DFT results

cubic NpVF₆ in Fm3̄m, No. 225; r2SCAN+U shifted to the HSE06 gap; refractive index at long wavelengths 2.06; electronic permittivity 4.26; refractive index at 589 nm 1.09; onset of direct absorption at 1 per μm 1.06 eV; computed onset above band gap 0.03 eV; onset of direct absorption at 10 per μm 1.08 eV